DFT results

Q: What does r²SCAN+rVV10 give for β-Si3N4(0001) (6.0 OH nm⁻², 6.0 NH nm⁻²) covered with 5.3 nm⁻² of adsorbed HCl (1.50 nm² slab cell) (remark: a rebuilt layer, which a real surface needn't reach; from a provisional projection; the starting surface has a lower form)?
A: The mean H-N ICOHP for added H bonded to 1 N is -8.50 eV and the mean H-N bond order (ICOBI) for added H bonded to 1 N is 0.79.

Q: What does RPBE//r²SCAN+rVV10 give for the etch step (*O)2SiF2 + HCl(g) + NH3(g) → (*O)SiClF2 + *OH + NH3(g) (HCl breaking the Si-O back bond, with NH3 as the proton's relay; once the site has reacted with 1 HF) on (101)-oriented α-cristobalite SiO2 with 4.9 single surface silanol groups per square nanometer (A_cell = 1.63 nm²) (remark: r2SCAN+rVV10 missed its lab check on barriers; a higher saddle may lie on the way; the saddle covers only a later part of the step)?
A: The transition-state energy relative to the separated reactants is 0.42 eV.